reaction Cu(C2H5)* + H* → Cu* + C2H6* on Al-terminated θ-CuAl2(001) by harmonic transition-state theory on optB88-vdW//rev-vdW-DF2 (remark: the same calculation in rev-vdW-DF2 missed its lab check on barriers; a lower minimum lies just before the saddle) -> common logarithm of the rate constant of the forward reaction in s⁻¹ per site, at 200 °C and unit coverages 4.5, common logarithm of the rate constant of the forward reaction in s⁻¹ per site, at 300 °C and unit coverages 5.9, common logarithm of the rate constant of the forward reaction in s⁻¹ per site, at 400 °C and unit coverages 6.9
elementary step CH2C* + * → CH2* + C* on W(110) by harmonic transition-state theory on rev-vdW-DF2 (remark: this method missed its lab check on barriers) -> log10 of the forward rate coefficient in s⁻¹ at 200 °C 1.0, log10 of the forward rate coefficient in s⁻¹ at 300 °C 3.2, log10 of the forward rate coefficient in s⁻¹ at 400 °C 4.7, log10 of the reverse rate constant in s⁻¹ at 300 °C, per site at unit coverages -0.3
dissociation of adsorbed CF2O into adsorbed CF2 and O on Rh(211) by harmonic transition-state theory on r2SCAN+rVV10//rev-vdW-DF2 (remark: the same calculation in rev-vdW-DF2 missed its lab check on barriers; the slab's lower magnetic state isn't used) -> log10 of the forward rate coefficient in s⁻¹ at 200 °C 2.9, log10 of the forward rate coefficient in s⁻¹ at 300 °C 4.7, log10 of the forward rate coefficient in s⁻¹ at 400 °C 6.0, log10 of the reverse rate constant in s⁻¹ at 300 °C, per site at unit coverages 2.5, log10 of the reaction probability per gas-surface collision at 300 °C -2.6
the reaction TaBr4* → TaBr3* + Br* on N-terminated ε-TaN(10-11) by harmonic transition-state theory on rev-vdW-DF2 (remark: this method missed its lab check on barriers) -> log10 of the forward rate coefficient in s⁻¹ at 200 °C 10.5, log10 of the forward rate coefficient in s⁻¹ at 300 °C 10.9, log10 of the forward rate coefficient in s⁻¹ at 400 °C 11.1, log10 of the reverse rate constant in s⁻¹ at 300 °C, per site at unit coverages 4.0
reaction TiHBr3* + H* → TiBr3* + H2* on Al-terminated γ-TiAl(110) by harmonic transition-state theory on rev-vdW-DF2 (remark: this method missed its lab check on barriers; the saddle is only one stage's, and another may be higher; a lower path, on which other bonds change too, may exist; DFT didn't follow the whole path) -> common logarithm of the rate constant of the forward reaction in s⁻¹ per site, at 200 °C and unit coverages -1.9, common logarithm of the rate constant of the forward reaction in s⁻¹ per site, at 300 °C and unit coverages 0.8, common logarithm of the rate constant of the forward reaction in s⁻¹ per site, at 400 °C and unit coverages 2.7, log10 of the reverse rate constant in s⁻¹ at 300 °C, per site at unit coverages 6.0
surface reaction ScCl3(ads) → ScCl2(ads) + Cl(ads) on Al3Sc(111) (Al/Sc termination, Al precoverage 16.4 nm⁻²), 1.16 nm² surface supercell by harmonic transition-state theory on optB88-vdW//rev-vdW-DF2 (remark: the same calculation in rev-vdW-DF2 missed its lab check on clean surfaces' barriers; the surface itself rearranges; the barrier may be too high, as the path starts above the reactants' lowest state; the layer rearranges into a lower form than its reference; may be too fast, as any rise to the separated fragments isn't counted) -> log10 of the forward rate coefficient in s⁻¹ at 200 °C 0.7, log10 of the forward rate coefficient in s⁻¹ at 300 °C 2.9, log10 of the forward rate coefficient in s⁻¹ at 400 °C 4.4
H loss from C2H5* to give CH3CH* and H* on the Si-terminated (210) facet of TiSi (axis convention b < c < a) by harmonic transition-state theory on RPBE//rev-vdW-DF2 (remark: the barrier may be too low, as DFT didn't follow the whole path) -> log10 of the forward rate coefficient in s⁻¹ at 200 °C 4.0, log10 of the forward rate coefficient in s⁻¹ at 300 °C 5.5, log10 of the forward rate coefficient in s⁻¹ at 400 °C 6.5, log10 of the reverse rate constant in s⁻¹ at 300 °C, per site at unit coverages 5.8
the reaction CHCHCHCCHO* → CCHCHCCHO* + H* on Ir(111) by harmonic transition-state theory on optB88-vdW//rev-vdW-DF2 (remark: the same calculation in rev-vdW-DF2 missed its lab check on barriers) -> log10 of the forward rate coefficient in s⁻¹ at 200 °C 8.1, log10 of the forward rate coefficient in s⁻¹ at 300 °C 9.1, log10 of the forward rate coefficient in s⁻¹ at 400 °C 9.8, log10 of the reverse rate constant in s⁻¹ at 300 °C, per site at unit coverages 8.4
dissociation of adsorbed MoF3 into adsorbed MoF2 and F on Mo(111) by harmonic transition-state theory on rev-vdW-DF2 (remark: this method missed its lab check on barriers) -> log10 of the forward rate coefficient in s⁻¹ at 200 °C 11.0, log10 of the forward rate coefficient in s⁻¹ at 300 °C 11.3, log10 of the forward rate coefficient in s⁻¹ at 400 °C 11.5, log10 of the reverse rate constant in s⁻¹ at 300 °C, per site at unit coverages 10.8
reaction SiH2Br* → SiH2* + Br* on Si-terminated ZrSi2(021) (axes c < a < b) by harmonic transition-state theory on rev-vdW-DF2 (remark: this method missed its lab check on barriers) -> log10 of the forward rate coefficient in s⁻¹ at 200 °C 9.1, log10 of the forward rate coefficient in s⁻¹ at 300 °C 9.8, log10 of the forward rate coefficient in s⁻¹ at 400 °C 10.2, log10 of the reverse rate constant in s⁻¹ at 300 °C, per site at unit coverages 3.7
CH3C(CH)CHC(C)CH2* + O* -> CH3C(C)CHC(C)CH2* + OH* on Ru (10-15) by harmonic transition-state theory on RPBE//rev-vdW-DF2 (remark: a much lower path may exist) -> common logarithm of the rate constant of the forward reaction in s⁻¹ per site, at 200 °C and unit coverages -10.0, common logarithm of the rate constant of the forward reaction in s⁻¹ per site, at 300 °C and unit coverages -6.0, common logarithm of the rate constant of the forward reaction in s⁻¹ per site, at 400 °C and unit coverages -3.1, log10 of the reverse rate constant in s⁻¹ at 300 °C, per site at unit coverages -9.4
the reaction CHCHC* → CHC* + CH* on Ni-terminated δ-Ni2Si(100) (axes b < a < c) by harmonic transition-state theory on optB88-vdW//rev-vdW-DF2 (remark: the same calculation in rev-vdW-DF2 missed its lab check on barriers) -> log10 of the forward rate coefficient in s⁻¹ at 200 °C -5.8, log10 of the forward rate coefficient in s⁻¹ at 300 °C -2.4, log10 of the forward rate coefficient in s⁻¹ at 400 °C 0.1, log10 of the reverse rate constant in s⁻¹ at 300 °C, per site at unit coverages 5.1
elementary step Mo(NH)Br2* → Mo(HBr)NBr* on β-Mo2N(001) with Mo/N termination by harmonic transition-state theory on r2SCAN+rVV10//rev-vdW-DF2 (remark: the same calculation in rev-vdW-DF2 missed its lab check on barriers) -> log10 of the forward rate coefficient in s⁻¹ at 200 °C -12.6, log10 of the forward rate coefficient in s⁻¹ at 300 °C -7.9, log10 of the forward rate coefficient in s⁻¹ at 400 °C -4.6, lg(k_rev/s⁻¹) at 300 °C 7.6
NO* + * → N* + O* on Ni(111), with * a surface site by harmonic transition-state theory on RPBE//rev-vdW-DF2 -> log10 of the forward rate coefficient in s⁻¹ at 200 °C -3.2, log10 of the forward rate coefficient in s⁻¹ at 300 °C -0.5, log10 of the forward rate coefficient in s⁻¹ at 400 °C 1.5, log10 of the reverse rate constant in s⁻¹ at 300 °C, per site at unit coverages -6.5
reaction Ni(iPr-dad)* → Ni(CH3CH(CH3)NCHCHNC(CH3)CH3)* + H* on Al/Ni-terminated NiAl(110), iPr-dad: 1,4-diisopropyl-1,4-diazabutadiene by harmonic transition-state theory on optB88-vdW//rev-vdW-DF2 (remark: the same calculation in rev-vdW-DF2 missed its lab check on barriers) -> log10 of the forward rate coefficient in s⁻¹ at 200 °C 4.1, log10 of the forward rate coefficient in s⁻¹ at 300 °C 5.4, log10 of the forward rate coefficient in s⁻¹ at 400 °C 6.3, log10 of the reverse rate constant in s⁻¹ at 300 °C, per site at unit coverages 5.6
the reaction CNH* → NH* + C* on Ni/Si-terminated NiSi(111) by harmonic transition-state theory on RPBE//rev-vdW-DF2 -> log10 of the forward rate coefficient in s⁻¹ at 200 °C -2.5, log10 of the forward rate coefficient in s⁻¹ at 300 °C 0.2, log10 of the forward rate coefficient in s⁻¹ at 400 °C 2.1
*CH3C(N)NH → *CH3C(N)N + *H on the Al/Co-terminated CoAl(110) facet by harmonic transition-state theory on optB88-vdW//rev-vdW-DF2 (remark: the same calculation in rev-vdW-DF2 missed its lab check on barriers) -> log10 of the forward rate coefficient in s⁻¹ at 200 °C 4.6, log10 of the forward rate coefficient in s⁻¹ at 300 °C 6.1, log10 of the forward rate coefficient in s⁻¹ at 400 °C 7.2, log10 of the reverse rate constant in s⁻¹ at 300 °C, per site at unit coverages 2.3
the reaction NbH3Cp2* → NbH2Cp2* + H* on Si-terminated NbSi2(10-12) by harmonic transition-state theory on optB88-vdW//rev-vdW-DF2 (remark: the same calculation in rev-vdW-DF2 missed its lab check on barriers; the surface itself rearranges) -> log10 of the forward rate coefficient in s⁻¹ at 200 °C 8.8, log10 of the forward rate coefficient in s⁻¹ at 300 °C 9.4, log10 of the forward rate coefficient in s⁻¹ at 400 °C 9.9, log10 of the reverse rate constant in s⁻¹ at 300 °C, per site at unit coverages 0.8, log10 of the reaction probability per gas-surface collision at 300 °C 0.0
the reaction Al(CH3)2ClF* → Al(CH3)2Cl* + F* on Al/Ir-terminated IrAl(110) by harmonic transition-state theory on r2SCAN+rVV10//rev-vdW-DF2 (remark: the same calculation in rev-vdW-DF2 missed its lab check on barriers) -> log10 of the forward rate coefficient in s⁻¹ at 200 °C 2.0, log10 of the forward rate coefficient in s⁻¹ at 300 °C 4.0, log10 of the forward rate coefficient in s⁻¹ at 400 °C 5.4, log10 of the reverse rate constant in s⁻¹ at 300 °C, per site at unit coverages 8.0
reaction cyclo[CCHCHCHCH]* → cyclo[CCCHCHCH]* + H* on Si-terminated C49-TiSi2(021) (axes a < c < b) by harmonic transition-state theory on rev-vdW-DF2 (remark: this method missed its lab check on barriers) -> log10 of the forward rate coefficient in s⁻¹ at 200 °C 11.3, log10 of the forward rate coefficient in s⁻¹ at 300 °C 11.6, log10 of the forward rate coefficient in s⁻¹ at 400 °C 11.8, log10 of the reverse rate constant in s⁻¹ at 300 °C, per site at unit coverages 7.9
dissociation of adsorbed cyclo[CH(SiCl3)CHCHCHCH] into adsorbed Cp and SiCl3 on Si-terminated IrSi(011) (lattice parameters b < a < c) by harmonic transition-state theory on optB88-vdW//rev-vdW-DF2 (remark: the same calculation in rev-vdW-DF2 missed its lab check on barriers) -> log10 of the forward rate coefficient in s⁻¹ at 200 °C -0.9, log10 of the forward rate coefficient in s⁻¹ at 300 °C 1.8, log10 of the forward rate coefficient in s⁻¹ at 400 °C 3.8, log10 of the reverse rate constant in s⁻¹ at 300 °C, per site at unit coverages -4.5, log10 of the reaction probability per gas-surface collision at 300 °C -3.0
*CH3CCHC → *CH2CCHC + *H on the Co/Si-terminated CoSi2(110) facet by harmonic transition-state theory on RPBE//rev-vdW-DF2 -> log10 of the forward rate coefficient in s⁻¹ at 200 °C 7.0, log10 of the forward rate coefficient in s⁻¹ at 300 °C 8.0, log10 of the forward rate coefficient in s⁻¹ at 400 °C 8.7, log10 of the reverse rate constant in s⁻¹ at 300 °C, per site at unit coverages 10.7
SiBrCl2(ads) → SiCl2(ads) + Br(ads) on Si-terminated tetragonal MoSi2(112) by harmonic transition-state theory on r2SCAN+rVV10//rev-vdW-DF2 (remark: the same calculation in rev-vdW-DF2 missed its lab check on barriers) -> log10 of the forward rate coefficient in s⁻¹ at 200 °C 10.0, log10 of the forward rate coefficient in s⁻¹ at 300 °C 10.4, log10 of the forward rate coefficient in s⁻¹ at 400 °C 10.7, log10 of the reverse rate constant in s⁻¹ at 300 °C, per site at unit coverages 6.7
the reaction cyclo[CH2CH2CH2CH2CH2]* → cyclo[CH2CH2CH2CH2CH]* + H* on Si-terminated NiSi2(111) by harmonic transition-state theory on rev-vdW-DF2 (remark: this method missed its lab check on barriers) -> log10 of the forward rate coefficient in s⁻¹ at 200 °C -1.9, log10 of the forward rate coefficient in s⁻¹ at 300 °C 0.5, log10 of the forward rate coefficient in s⁻¹ at 400 °C 2.2, log10 of the reverse rate constant in s⁻¹ at 300 °C, per site at unit coverages -2.6, log10 of the reaction probability per gas-surface collision at 300 °C -12.1
SiHF* dissociation to SiF* + H* on Si-terminated RhSi(011), a MnP-type structure indexed with b < a < c by harmonic transition-state theory on optB88-vdW//rev-vdW-DF2 (remark: the same calculation in rev-vdW-DF2 missed its lab check on barriers) -> log10 of the forward rate coefficient in s⁻¹ at 200 °C 8.1, log10 of the forward rate coefficient in s⁻¹ at 300 °C 8.8, log10 of the forward rate coefficient in s⁻¹ at 400 °C 9.4, log10 of the reverse rate constant in s⁻¹ at 300 °C, per site at unit coverages 9.4
decomposition of surface-bound RuO4 to RuO3* and O* on Ru/Si-terminated CsCl-type RuSi (110) by harmonic transition-state theory on RPBE//rev-vdW-DF2 (remark: the surface itself rearranges; a reactant or product has no intact minimum) -> log10 of the forward rate coefficient in s⁻¹ at 200 °C 4.7, log10 of the forward rate coefficient in s⁻¹ at 300 °C 6.2, log10 of the forward rate coefficient in s⁻¹ at 400 °C 7.3, log10 of the reaction probability per gas-surface collision at 300 °C 0.0